Computed values

We ran GGA-PBEsol on TiLi4CO6 in C2 and found that its harmonic mean of the directional hole effective masses is 1.963 m_0.
We ran r²SCAN on WTaC2 in P4/mmm (+3.6% (100) biaxial strain, out-of-plane dimension fixed) (remark: doubtful) and found that its strain energy is 65.83 meV atom⁻¹.
We ran PBEsol+D3(BJ) on alpha-cristobalite silicon(IV) oxide (remark: doubtful: it includes the strain energy of another functional's geometry) and found that its E_form is -2.86 eV/atom. In experiments on it, the formation enthalpy is -909.5 kJ/mol (α-cristobalite, 298 K).
We ran GGA-PBE on TiWSi2 in Pm (+1.6% strain along the [100] axis, no transverse cell relaxation) and found that its DOS near EF (about ±0.4 eV) is 0.565 states/eV per atom.